Calculated properties

| crystal | space group | system | functional | remark | result |
|---|---|---|---|---|---|
| Nb$_{4}$ZrC$_{4}$ | No. 87 | - | PET-MAD-S 1.6 (machine-learned potential) | - | lowest ω$_{opt}$(Γ) (< 0 if imaginary) 160.3 cm^-1 |
| MoRuCoAl9 | R3 | - | PET-OMat-S (machine-learned potential) | - | E$_{f}$ -0.3 eV atom⁻¹ |
| C$_{2}$H$_{6}$Cl$_{5}$SeTa | No. 36 | - | MS1 | - | calculated band-gap energy 2.5 eV |
| Ru$_{9}$Pt | No. 187 | - | SevenNet-0 (machine-learned potential) | - | second-order elastic constant C$_{44}$ 34.93 GPa; Poisson's ratio from the Hill-averaged bulk and shear moduli 0.441; speed of sound (longitudinal, polycrystalline) 5.073 km s⁻¹; S-wave velocity of the polycrystalline material 1.646 km s⁻¹; Debye temperature from elastic wave velocities 230.1 K |
| LaPbBi$_{2}$ | No. 123 | - | DFT (PBEsol) | - | average volume per atom 30 Å^3/atom |
| sulphur trioxide | No. 14 | -1% uniaxial strain along [001] | HSE06+D3(BJ) | - | calculated direct gap E$_{g}$,dir 7.581 eV |
| ScPt$_{2}$Cd | No. 123 | at 20 GPa | r2SCAN meta-GGA | - | electronic density of states near the Fermi level (within about 0.2 eV) 0.235 states/eV per atom; average v$_{F}$ 8.727 10⁵ m/s |
| CsBe$_{4}$As$_{3}$ | No. 123 | +3% uniaxial strain along [001] | PBEsol+D3 | - | strain energy per atom 3.444 meV atom⁻¹; longitudinal stress in uniaxial tension (+) or compression (−) 2.052 GPa |
| CuGaSiSe$_{4}$ | No. 39 | - | HSE06 hybrid DFT | doubtful: it includes the strain energy of another functional's geometry | energy per atom referenced to the I-4 atomic arrangement 46.60 meV atom⁻¹ |
| UIr$_{2}$Ge$_{2}$ | No. 139 | - | HSEsol | not the ground state | electronic density of states near the Fermi level (within about 0.2 eV) 0.279 states/eV per atom; spin polarisation in the vicinity of the Fermi level -7.72 %; largest atomic spin magnetic moment 2.065 μB |
| CoPt$_{4}$Ni$_{3}$ | No. 139 | - | DFT (PBEsol) | - | E$_{f}$ -0.1 eV atom⁻¹ |
| Ac2SeTeH2 | P-3m1 | - | DFT (PBEsol) | - | lowest ω$_{opt}$(Γ) (< 0 if imaginary) 71.81 cm^-1; relative permittivity ε$_{r}$ (electronic contribution, averaged over directions) 8.022; directionally averaged long-wavelength refractive index 2.832; double refraction (n$_{e}$ − n$_{o}$) -0.003 |
| CuMn2InS4 | I-42m | on the lattice of CuMn2InSe4 | HSE06 hybrid DFT | - | net magnetic moment μ 0.0 Bohr magnetons per atom |
| AgSn$_{2}$Se$_{3}$ | No. 71 | +2% biaxial strain in the (001) plane | DFT (PBEsol) | - | average volume per atom 24 Å^3/atom |
| CaZrN$_{2}$ | No. 129 | - | r2SCANh | - | absorption edge at α = 10 μm⁻¹ 3.880 eV; 589 nm reflectivity 19.43 %; n(589 nm) 2.576; k at 589 nm 0.000; n(193 nm) 2.303; k at 193 nm 1.399 |
| Co$_{2}$Pd$_{3}$Fe | No. 25 | -1.5% uniaxial strain along [001] | MACE-MPA-0 (machine-learned potential) | - | average volume per atom 14 Å^3/atom |